Computed values

We ran r2SCAN+rVV10 on the (0001) surface of LiAlNb₂TeSe₃Cl₃ [R3] and found that its γ_surf is 0.1 J/m².
When the (201̄) surface of Hf₅ZrN₅ [C2/m] is calculated with r2SCAN, the γ_surf is 1.7 J/m².
When the (001) surface of Zn₂Be₃Te₅ [P2₁] is calculated with r2SCAN, the γ_surf is 0.3 J/m².
When the (001) surface of ScHf₅Pd₁₆Si₇ [P4/mmm] is calculated with r2SCAN, the γ_surf is 1.8 J/m².
We ran r2SCAN on the (110) surface of Al5Si18C20PN4 [Pm] (remark: may be polar) and found that its γ_surf is 3.1 J/m².
We ran r2SCAN on the (001) surface of SrCaOBrCl [C2/m] and found that its γ_surf is 0.3 J/m².
When the (110) surface of RuTeSe [Pmn2₁] is calculated with r2SCAN, the γ_surf is 0.8 J/m².
We ran r2SCAN on the (201) surface of Hf₂Pt₂Cu₂InAl [P4̄m2] and found that its γ_surf is 1.8 J/m².
We ran r2SCAN on the (101̄1) surface of LiRhPd₃Zn₃ [R3̄m] and found that its γ_surf is 1.5 J/m².
We ran r2SCAN on the (100) surface of LaPt₄In [F4̄3m] and found that its γ_surf is 1.5 J/m².
When the (100) surface of NaSr₇O₇F [P2₁3] is calculated with PBEsol, the γ_surf is 0.5 J/m².
We ran r2SCAN on the (101̄) surface of Ti₇WCu₈P₁₂ [Pm] and found that its γ_surf is 1.2 J/m².